Simulation summary

RbInO2 [R-3m], +3% uniaxial strain along [0001]; SevenNet-0 (machine-learned potential); E_strain 5.841 meV atom⁻¹; tension-positive uniaxial stress 3.850 GPa
Ni2PtAg3Bi6 [R-3]; DFT (r2SCAN); volumetric mass density 11.25 g/cm^3; nearest-neighbor distance averaged over all atoms 2.768 angstrom; a-axis length 7.542 angstrom; cell length c 17.00 angstrom; average distance d_avg from Pt to the 8 nearest atoms 2.847 angstrom; average distance d_avg from Ni to the 8 nearest atoms 2.760 angstrom
ordered Cd0.25Zn0.75S0.625Se0.375 [P3m1]; DFT (r2SCAN); a-axis length 3.950 angstrom; cell length c 26.16 angstrom; volumetric mass density 4.763 g/cm^3; nearest-neighbor distance averaged over all atoms 2.390 angstrom
MgScB4 [Pmmm], (1,1) superlattice; DFT (LDA); average volume per atom 9.3 A^3/atom
ordered Mg0.5Cd0.5S0.5Te0.5 [P3m1], uniaxially strained by -0.5% along [0001]; PBEsol+D3(BJ) (remark: without LO-TO splitting); top zone-centre optical mode 363 1/cm
Na2HgSiS3Te [Cm]; DFT (r2SCAN); lowest Γ-point phonon frequency excluding acoustic modes (imaginary reported as negative) 34.62 1/cm
Zr2Cu3Si [R-3m], at the lattice parameters of Zr2Rh3Si; N12 (remark: doubtful: a missing or small moment may come from starting with too little spin, or none); D(E) averaged from about 0.2 eV below to about 0.2 eV above E_F 1.405 states/eV per atom; largest single-site spin moment (m_max) 0.000 μB
ordered YP0.75Sb0.25 [Cmmm]; hybrid DFT (HSE06); D(E) averaged from about 0.2 eV below to about 0.2 eV above E_F 0.069 states/eV per atom; G_H 56.60 GPa; Young's modulus E in the Hill approximation 138.0 GPa; Poisson's ratio (Voigt–Reuss–Hill average) 0.220; longitudinal sound speed in the polycrystalline material 5.696 km/s; polycrystalline transverse sound velocity 3.415 km/s